DFT results

Within r2SCAN, ruthenium at the asymmetric Σ9 (111)/(-1-15)[1-10] tilt boundary in face-centered cubic copper (solute concentration at the boundary of 1 atom/1.00 nm²) (remark: only its sign was checked against measurements) is found to have a Rice-Wang ΔW_sep per solute, most favorable free-surface site on either side of the fracture (< 0 embrittling) of 0.11 eV and a ΔW_sep (solute at its lowest-energy fracture-surface site) of 0.02 J/m^2.
Within RPBE, F interstitial at the coincidence-site-lattice interface between NiAl(110) and O-terminated α-SiO2(0001) (quartz) (A = 1.74 nm² per solute, coincidence lattice of 15:8 surface meshes, azimuthal rotation 30°, SiO2 strained by 2.9% and 0.8%) (remark: the same calculation in r2SCAN missed its lab check; an idealized interface, with no sites tried inside the SiO2; the partner has distorted; the fracture surfaces are metastable; the conductor would break within itself first; the bare oxygen-rich face may have a lower form) is found to have an effect of solute on work of separation, per solute atom, Rice-Wang (positive = cohesion-enhancing, negative = embrittling), NiAl-side fracture surface carrying the solute of -1.45 eV.
Cl at the coherent interface of Ir(111) with Ru(0001) (one solute atom per 0.77 nm², matched at 1:1 surface cells, rotated by 0°, Ru strained by 0.5% and 0.5%) was studied in r2SCAN (remark: this method missed its lab check; an idealized interface, with no sites tried inside the Ru; the conductor would break within itself first), where its effect of solute on work of separation, per solute atom, Rice-Wang (positive = cohesion-enhancing, negative = embrittling), Ru-side fracture surface carrying the solute equals -6.37 eV and its change in ideal work of separation per area, solute remaining on the Ru surface equals -1.33 J/m^2.
S substituting for Al at the coincidence interface of Al-terminated θ-CuAl2(001) with TiN(001) (A = 0.72 nm² per solute, coincidence lattice of 1:4 surface meshes, azimuthal rotation 0°, TiN strained by 0.3% and 0.3%) was studied in RPBE (remark: the same calculation in r2SCAN missed its lab check; an idealized interface, with no sites tried inside the TiN), where its effect of solute on work of separation, per solute atom, Rice-Wang (positive = cohesion-enhancing, negative = embrittling), TiN-side fracture surface carrying the solute equals -0.16 eV.
Within PBEsol, Re at the coincidence interface of Cu(111) with β-Si3N4(0001) (one solute atom per 0.50 nm², matched at 9:1 surface cells, rotated by 0°, Si3N4 strained by -0.3% and -0.3%) (remark: the same calculation in r2SCAN missed its lab check; an idealized interface, with no sites tried inside the Si3N4; the conductor would break within itself first; the fracture surfaces are metastable; includes a transfer of charge that parted faces wouldn't have) is found to have an effect of solute on work of separation, per solute atom, Rice-Wang (positive = cohesion-enhancing, negative = embrittling), Si3N4-side fracture surface carrying the solute of 0.87 eV.
B substituting for Si at the tetragonal WSi2(110)/Ti-terminated TiN(111) coincidence interface (A = 0.71 nm² per solute, coincidence lattice of 4:9 surface meshes, azimuthal rotation 0.2°, TiN strained by 1.2% and 0.4%) was studied in r2SCAN (remark: this method missed its lab check; an idealized interface, with no sites tried inside the TiN; the conductor would break within itself first), where its effect of solute on work of separation, per solute atom, Rice-Wang (positive = cohesion-enhancing, negative = embrittling), TiN-side fracture surface carrying the solute equals 1.35 eV and its solute effect on work of separation, ΔW_sep per unit area, solute on the TiN cleavage surface equals 0.31 J/m^2.
NiAl (CsCl prototype), Σ3 (111)[1-10] symmetric tilt grain boundary, Ti on Al site (solute concentration at the boundary of 1 atom/0.57 nm²) was studied in RPBE (remark: not checked against measurements), where its Rice-Wang ΔW_sep per solute, most favorable free-surface site on either side of the fracture (< 0 embrittling) equals -0.06 eV.
N on an interstitial site at the (101) twin boundary in C54-structured TiSi2 (boundary solute density of one atom per 0.80 nm², a, b and c assigned from shortest to longest axis) was studied in r2SCAN (remark: not checked against measurements; the host has moments that may be an artifact), where its Rice-Wang ΔW_sep per solute, most favorable free-surface site on either side of the fracture (< 0 embrittling) equals -2.04 eV, its ΔW_sep (solute at its lowest-energy fracture-surface site) equals -0.41 J/m^2 and its FS segregation energy of the solute from an interstitial site in bulk TiSi2, minimum-energy site on either fracture surface (negative = bound) equals -2.50 eV.
Within rev-vdW-DF2, S at the coincidence interface of Cu(111) with two sheets of graphene (a single solute atom per 0.66 nm², 12:13 in-plane cell ratio, misoriented by 16.1°, graphene strained -1.5%/-1.5%) (remark: the same calculation in r2SCAN missed its lab check; an idealized interface, with no sites tried inside the graphene) is found to have an effect of solute on work of separation, per solute atom, Rice-Wang (positive = cohesion-enhancing, negative = embrittling), Cu-side fracture surface carrying the solute of -0.57 eV.
H at the coincidence interface of Rh(111) with N-terminated WC-type TaN(0001) (one solute atom per 1.00 nm², matched at 16:13 surface cells, rotated by 13.9°, TaN strained by 1.5% and 1.5%) was studied in PBEsol (remark: the same calculation in r2SCAN missed its lab check; an idealized interface, with no sites tried inside the TaN; the fracture surfaces are metastable), where its effect of solute on work of separation, per solute atom, Rice-Wang (positive = cohesion-enhancing, negative = embrittling), Rh-side fracture surface carrying the solute equals -0.82 eV.
bcc Mo Σ5 (210)[001] symmetrical tilt grain boundary with C impurity (solute concentration at the boundary of 1 atom/0.89 nm²) was studied in RPBE (remark: only its sign in r2SCAN was checked against measurements), where its change in Griffith work of interfacial separation per solute atom (Rice-Wang, negative if embrittling), solute kept at the site where cleavage finds it equals 0.10 eV.
Within r2SCAN, S-for-Si substitution at the Σ5 (310)[001] STGB of fluorite NiSi2 (solute concentration at the boundary of 1 atom/0.92 nm²) (remark: not checked against measurements; the fracture surfaces are metastable; the cut leaves faces that lie above the crystal's plain ones) is found to have a Rice-Wang ΔW_sep per solute, most favorable free-surface site on either side of the fracture (< 0 embrittling) of -1.70 eV, a ΔW_sep (solute at its lowest-energy fracture-surface site) of -0.30 J/m^2 and a free surface segregation energy E_seg (bulk NiSi2 substitutional reference, solute in its lowest-energy site on either fracture surface, exothermic negative) of -2.79 eV.
Within PBEsol, fcc Rh Σ9 (114)[1-10] symmetrical tilt grain boundary with W impurity (solute concentration at the boundary of 1 atom/1.23 nm²) (remark: only its sign in r2SCAN was checked against measurements; the fracture surfaces are metastable) is found to have a Rice-Wang ΔW_sep per solute, most favorable free-surface site on either side of the fracture (< 0 embrittling) of -0.33 eV.
Ni at the Cu/TiN coincidence phase boundary with (111) planes facing each other and Ti-terminated TiN (A = 0.66 nm² per solute, coincidence lattice of 4:3 surface meshes, azimuthal rotation 30°, TiN strained by -2.4% and -2.4%) was studied in r2SCAN (remark: this method missed its lab check; an idealized interface, with no sites tried inside the TiN; the conductor would break within itself first), where its effect of solute on work of separation, per solute atom, Rice-Wang (positive = cohesion-enhancing, negative = embrittling), TiN-side fracture surface carrying the solute equals 0.49 eV and its solute effect on work of separation, ΔW_sep per unit area, solute on the TiN cleavage surface equals 0.12 J/m^2.
H at the Cu(111)/C-terminated 3C-SiC(-1-1-1) coincidence interface (A = 0.72 nm² per solute, coincidence lattice of 13:9 surface meshes, azimuthal rotation 13.9°, SiC strained by -1.4% and -1.4%) was studied in r2SCAN (remark: this method missed its lab check; an idealized interface, with no sites tried inside the SiC; includes a transfer of charge that parted faces wouldn't have), where its effect of solute on work of separation, per solute atom, Rice-Wang (positive = cohesion-enhancing, negative = embrittling), SiC-side fracture surface carrying the solute equals -2.02 eV and its solute effect on work of separation, ΔW_sep per unit area, solute on the SiC cleavage surface equals -0.45 J/m^2.
Within RPBE, Zn at the coincidence interface of Ru(0001) with Ti-terminated TiN(111) (one solute atom per 1.01 nm², matched at 16:13 surface cells, rotated by 13.9°, TiN strained by 0.3% and 0.3%) (remark: the same calculation in r2SCAN missed its lab check; an idealized interface, with no sites tried inside the TiN; the conductor would break within itself first) is found to have an effect of solute on work of separation, per solute atom, Rice-Wang (positive = cohesion-enhancing, negative = embrittling), TiN-side fracture surface carrying the solute of -0.50 eV.
Within RPBE, C_i at the Al3Sc(111)/TiN(111) CSL interface (Ti-terminated TiN) (A = 0.87 nm² per solute, coincidence lattice of 1:4 surface meshes, azimuthal rotation 0°, TiN strained by -3.4% and -3.4%) (remark: the same calculation in r2SCAN missed its lab check; an idealized interface, with no sites tried inside the TiN; the conductor would break within itself first) is found to have an effect of solute on work of separation, per solute atom, Rice-Wang (positive = cohesion-enhancing, negative = embrittling), TiN-side fracture surface carrying the solute of -0.33 eV.
Cl at the coincidence boundary between Cu (111) and Ti (0001) (one solute per 0.66 nm² of interface, lattice-matched at 4:3 surface cells with a 30° twist, mismatch strain of -0.6% and -0.6% taken up by Ti) was studied in r2SCAN (remark: this method missed its lab check; an idealized interface, with no sites tried inside the Ti; a lower, rearranged form isn't counted; the conductor would break within itself first), where its effect of solute on work of separation, per solute atom, Rice-Wang (positive = cohesion-enhancing, negative = embrittling), Ti-side fracture surface carrying the solute equals -4.08 eV and its change in ideal work of separation per area, solute remaining on the Ti surface equals -0.98 J/m^2.
Within RPBE, C at the Σ7 (321)[-111] symmetric tilt grain boundary in bcc W (solute concentration at the boundary of 1 atom/0.94 nm²) (remark: only its sign in r2SCAN was checked against measurements) is found to have a Rice-Wang ΔW_sep per solute, most favorable free-surface site on either side of the fracture (< 0 embrittling) of 0.04 eV.
Within RPBE, Mg-doped Σ11 (113)[1-10] symmetric tilt grain boundary in fcc Ir (solute concentration at the boundary of 1 atom/0.86 nm²) (remark: only its sign in r2SCAN was checked against measurements) is found to have a change in Griffith work of interfacial separation per solute atom (Rice-Wang, negative if embrittling), solute kept at the site where cleavage finds it of -0.67 eV.
S at the coincidence interface of Mo(110) with Al-terminated α-Al2O3(0001) (one solute atom per 0.77 nm², matched at 11:4 surface cells, rotated by 7.1°, Al2O3 strained by 2.4% and -3.9%) was studied in RPBE (remark: the same calculation in r2SCAN missed its lab check; an idealized interface, with no sites tried inside the Al2O3; the cell's two interfaces act on each other across the thin layer), where its effect of solute on work of separation, per solute atom, Rice-Wang (positive = cohesion-enhancing, negative = embrittling), Mo-side fracture surface carrying the solute equals -1.96 eV.
S substituting for Sc at the metastable form of the coincidence interface of Al3Sc(111) with N-terminated wurtzite AlN(000-1) (A = 1.16 nm² per solute, coincidence lattice of 4:13 surface meshes, azimuthal rotation 13.9°, AlN strained by 3.2% and 3.2%) was studied in RPBE (remark: the same calculation in r2SCAN missed its lab check; an idealized interface, with no sites tried inside the AlN; the clean interface may be only metastable; the conductor would break within itself first; the fracture surfaces are metastable), where its effect of solute on work of separation, per solute atom, Rice-Wang (positive = cohesion-enhancing, negative = embrittling), Al3Sc-side fracture surface carrying the solute equals -0.85 eV.
Co on the Ni site at the (110) twin boundary in MnP-type NiSi (solute concentration at the boundary of 1 atom/0.68 nm²) was studied in RPBE (remark: not checked against measurements; the fracture surfaces are metastable), where its change in Griffith work of interfacial separation per solute atom (Rice-Wang, negative if embrittling), solute kept at the site where cleavage finds it equals 0.45 eV.
Within r2SCAN, Cl substituting for Al at the coincidence interface of RuAl(110) with Si-terminated 3C-SiC(111) (A = 1.64 nm² per solute, coincidence lattice of 13:20 surface meshes, azimuthal rotation 16.1°, SiC strained by 0.8% and -1.3%) (remark: this method missed its lab check; an idealized interface, with no sites tried inside the SiC; the host has moments that may be an artifact; includes a transfer of charge that parted faces wouldn't have) is found to have an effect of solute on work of separation, per solute atom, Rice-Wang (positive = cohesion-enhancing, negative = embrittling), SiC-side fracture surface carrying the solute of -2.08 eV and a solute effect on work of separation, ΔW_sep per unit area, solute on the SiC cleavage surface of -0.20 J/m^2.
Within RPBE, interstitial H at the Σ9 (221)[1-10] symmetric tilt grain boundary in CsCl-type RuAl (one solute atom per 0.80 nm²) (remark: not checked against measurements) is found to have a change in Griffith work of interfacial separation per solute atom (Rice-Wang, negative if embrittling), solute kept at the site where cleavage finds it of -0.56 eV.
Within r2SCAN, the S atom occupying one Sc site at a Σ11 (113)/[1-10] symmetric tilt grain boundary in Cu3Au-type Al3Sc (solute concentration at the boundary of 1 atom/1.11 nm²) (remark: not checked against measurements) is found to have a Rice-Wang ΔW_sep per solute, most favorable free-surface site on either side of the fracture (< 0 embrittling) of -1.91 eV, a ΔW_sep (solute at its lowest-energy fracture-surface site) of -0.28 J/m^2 and a free surface segregation energy E_seg (bulk Al3Sc substitutional reference, solute in its lowest-energy site on either fracture surface, exothermic negative) of -3.57 eV.
Mo substituting for Co at the Σ11 (113)[1-10] symmetric tilt grain boundary in fluorite CoSi2 (one solute atom per 0.94 nm²) was studied in PBEsol (remark: not checked against measurements; the fracture surfaces are metastable), where its Rice-Wang ΔW_sep per solute, most favorable free-surface site on either side of the fracture (< 0 embrittling) equals -0.38 eV.
Cl at the coincidence interface of Rh(111) with N-terminated TiN(111) (one solute atom per 1.00 nm², matched at 16:13 surface cells, rotated by 13.9°, TiN strained by -0.4% and -0.4%) was studied in RPBE (remark: the same calculation in r2SCAN missed its lab check; an idealized interface, with no sites tried inside the TiN), where its effect of solute on work of separation, per solute atom, Rice-Wang (positive = cohesion-enhancing, negative = embrittling), TiN-side fracture surface carrying the solute equals -3.32 eV.
Within RPBE, RhAl (CsCl prototype), Σ3 (112)[1-10] symmetric tilt grain boundary, Ti on Rh site (solute concentration at the boundary of 1 atom/0.87 nm²) (remark: not checked against measurements) is found to have a Rice-Wang ΔW_sep per solute, most favorable free-surface site on either side of the fracture (< 0 embrittling) of -0.60 eV.
Si substituting for Al at the (211) twin boundary in θ-CuAl2 (one solute atom per 0.74 nm²) was studied in r2SCAN (remark: not checked against measurements), where its Rice-Wang ΔW_sep per solute, most favorable free-surface site on either side of the fracture (< 0 embrittling) equals -0.07 eV, its ΔW_sep (solute at its lowest-energy fracture-surface site) equals -0.02 J/m^2 and its free surface segregation energy E_seg (bulk CuAl2 substitutional reference, solute in its lowest-energy site on either fracture surface, exothermic negative) equals -0.17 eV.
Within PBEsol, N impurity in the Σ7 (0001) twist GB of hcp Ru (solute concentration at the boundary of 1 atom/1.33 nm²) (remark: only its sign in r2SCAN was checked against measurements) is found to have a Rice-Wang ΔW_sep per solute, most favorable free-surface site on either side of the fracture (< 0 embrittling) of -1.52 eV.
Within RPBE, S substituting for Ti at the coincidence interface of C54 TiSi2(001) with bcc Ta(110) (solute coverage of one atom per 1.18 nm², 6 surface cells matched to 15, twisted by 10.7°, Ta under 1.6% and 0.2% strain, shortest axis taken as a and longest as c) (remark: the same calculation in r2SCAN missed its lab check; an idealized interface, with no sites tried inside the Ta; the conductor would break within itself first) is found to have an effect of solute on work of separation, per solute atom, Rice-Wang (positive = cohesion-enhancing, negative = embrittling), TiSi2-side fracture surface carrying the solute of -1.42 eV.